First-principles data

Crystal, System, Functional, Remark, Result
"Cl-transfer step from adsorbed RuCl2(CO)3 to the Ru(0001) surface, RuCl2(CO)3* → RuCl(CO)3* + Cl*", -, harmonic transition-state theory on rev-vdW-DF2, this method missed its lab check on barriers; it probably has a faster way to split; further bonds break past the saddle, "log10 kf(200 °C) in s⁻¹ 12.0; log10 kf(300 °C) in s⁻¹ 12.1; log10 kf(400 °C) in s⁻¹ 12.1; log10(k_rev/s⁻¹) at 300 °C, per site at unit coverages 5.7; common logarithm of the reaction probability per molecule striking the surface from the gas at 300 °C 0.0"
the reaction P2* → 2 P* on Si-terminated TaSi2(10-12), -, harmonic transition-state theory on rev-vdW-DF2, this method missed its lab check on barriers; the surface itself rearranges, log10 kf(200 °C) in s⁻¹ 6.6; log10 kf(300 °C) in s⁻¹ 7.7; log10 kf(400 °C) in s⁻¹ 8.5
Al(CH3)3Cl* → Al(CH3)2Cl* + CH3* on Cu(111), -, harmonic transition-state theory on rev-vdW-DF2, this method missed its lab check on barriers, "log10 kf(200 °C) in s⁻¹ 8.9; log10 kf(300 °C) in s⁻¹ 9.5; log10 kf(400 °C) in s⁻¹ 9.9; log10(k_rev/s⁻¹) at 300 °C, per site at unit coverages 7.4"
SiFI2* → SiI2* + F* step on the Si-terminated PtSi(011) slab (axes b < a < c), -, harmonic transition-state theory on r2SCAN+rVV10//rev-vdW-DF2, the same calculation in rev-vdW-DF2 missed its lab check on barriers, "log10 kf(200 °C) in s⁻¹ 4.7; log10 kf(300 °C) in s⁻¹ 6.0; log10 kf(400 °C) in s⁻¹ 6.9; log10(k_rev/s⁻¹) at 300 °C, per site at unit coverages 2.2"
the reaction CH3C(CH)O* → CH3CCH* + O* on Ni/Si-terminated NiSi(111), -, harmonic transition-state theory on r2SCAN+rVV10//rev-vdW-DF2, the same calculation in rev-vdW-DF2 missed its lab check on barriers, "log10 kf(200 °C) in s⁻¹ -0.2; log10 kf(300 °C) in s⁻¹ 2.0; log10 kf(400 °C) in s⁻¹ 3.5; log10(k_rev/s⁻¹) at 300 °C, per site at unit coverages -5.7"
CHNH* → CH* + NH* on Al-terminated γ-TiAl(110), -, harmonic transition-state theory on optB88-vdW//rev-vdW-DF2, the same calculation in rev-vdW-DF2 missed its lab check on barriers, "log10 kf(200 °C) in s⁻¹ 10.1; log10 kf(300 °C) in s⁻¹ 10.7; log10 kf(400 °C) in s⁻¹ 11.1; log10(k_rev/s⁻¹) at 300 °C, per site at unit coverages -2.6"
cyclo[CCCHCHCHCH](a) → cyclo[CCCCHCHCH](a) + H(a) step on an Al3Ti(110) slab with Al termination, -, harmonic transition-state theory on RPBE//rev-vdW-DF2, -, "log10 kf(200 °C) in s⁻¹ -4.6; log10 kf(300 °C) in s⁻¹ -1.5; log10 kf(400 °C) in s⁻¹ 0.6; log10(k_rev/s⁻¹) at 300 °C, per site at unit coverages 3.2"
breakup of a C6 chain into CCCC and C2 (all adsorbed) on the aluminum/rhodium-terminated (110) face of RhAl, chain-C6: a chain of bare carbon atoms, harmonic transition-state theory on rev-vdW-DF2, this method missed its lab check on barriers, "log10 kf(200 °C) in s⁻¹ -6.1; log10 kf(300 °C) in s⁻¹ -2.9; log10 kf(400 °C) in s⁻¹ -0.6; log10(k_rev/s⁻¹) at 300 °C, per site at unit coverages 0.4"
AlF* → Al* + F* on Mo(110), -, harmonic transition-state theory on r2SCAN+rVV10//rev-vdW-DF2, the same calculation in rev-vdW-DF2 missed its lab check on barriers, "log10 kf(200 °C) in s⁻¹ -0.7; log10 kf(300 °C) in s⁻¹ 1.6; log10 kf(400 °C) in s⁻¹ 3.2; log10(k_rev/s⁻¹) at 300 °C, per site at unit coverages 7.6; common logarithm of the reaction probability per molecule striking the surface from the gas at 300 °C 0.0"
transfer of one N(CH3)2 group from adsorbed Mo(N(CH3)2)4 to the Si-terminated Mo3Si(110) surface to leave adsorbed Mo(N(CH3)2)3, -, harmonic transition-state theory on optB88-vdW//rev-vdW-DF2, "the same calculation in rev-vdW-DF2 missed its lab check on barriers; an adsorbed state has a lower form, perhaps behind a barrier; no saddle was found on the path", log10 kf(200 °C) in s⁻¹ 10.7; log10 kf(300 °C) in s⁻¹ 11.2; log10 kf(400 °C) in s⁻¹ 11.6
"surface reaction Hf(NH)Cl3_ads → HfNCl3_ads + H_ads on HfN(100), Hf/N termination", -, harmonic transition-state theory on rev-vdW-DF2, this method missed its lab check on barriers; the program warned about an electronic state, "log10 kf(200 °C) in s⁻¹ -5.2; log10 kf(300 °C) in s⁻¹ -2.1; log10 kf(400 °C) in s⁻¹ 0.2; log10(k_rev/s⁻¹) at 300 °C, per site at unit coverages 0.6"
the reaction NHN* → N2* + H* on Ir(211), -, harmonic transition-state theory on optB88-vdW//rev-vdW-DF2, the same calculation in rev-vdW-DF2 missed its lab check on barriers, "log10 kf(200 °C) in s⁻¹ 5.5; log10 kf(300 °C) in s⁻¹ 6.9; log10 kf(400 °C) in s⁻¹ 7.8; log10(k_rev/s⁻¹) at 300 °C, per site at unit coverages -3.7"
reaction (Cp)* → CHCHCHCHCH* on Ni-terminated δ-Ni2Si(100) (axes b < a < c), -, harmonic transition-state theory on optB88-vdW//rev-vdW-DF2, the same calculation in rev-vdW-DF2 missed its lab check on barriers, log10 kf(200 °C) in s⁻¹ 0.7; log10 kf(300 °C) in s⁻¹ 2.7; log10 kf(400 °C) in s⁻¹ 4.1; log10 kr (s⁻¹) for the reverse reaction at 300 °C 10.9
the reaction cyclo[CCHCHCHCH]* → cyclo[CCHCCHCH]* + H* on N-terminated ε-TaN(10-11), -, harmonic transition-state theory on RPBE//rev-vdW-DF2, -, "log10 kf(200 °C) in s⁻¹ -5.4; log10 kf(300 °C) in s⁻¹ -2.2; log10 kf(400 °C) in s⁻¹ 0.0; log10(k_rev/s⁻¹) at 300 °C, per site at unit coverages 0.4"
CHC(CH)OH* → CHCOH* + CH* on Ni(111), -, harmonic transition-state theory on r2SCAN+rVV10//rev-vdW-DF2, "the same calculation in rev-vdW-DF2 missed its lab check on barriers; the barrier may be too low, as DFT didn't follow the whole path", "log10 kf(200 °C) in s⁻¹ 4.6; log10 kf(300 °C) in s⁻¹ 6.0; log10 kf(400 °C) in s⁻¹ 7.1; log10(k_rev/s⁻¹) at 300 °C, per site at unit coverages 5.3"
reaction Al(C2H5)2(acac)* → Al(C2H5)(acac)* + C2H5* on Al/Sc-terminated Al3Sc(111), acac: acetylacetonate, harmonic transition-state theory on r2SCAN+rVV10//rev-vdW-DF2, the same calculation in rev-vdW-DF2 missed its lab check on barriers, "log10 kf(200 °C) in s⁻¹ 1.0; log10 kf(300 °C) in s⁻¹ 3.1; log10 kf(400 °C) in s⁻¹ 4.6; log10(k_rev/s⁻¹) at 300 °C, per site at unit coverages 0.9; common logarithm of the reaction probability per molecule striking the surface from the gas at 300 °C -3.3"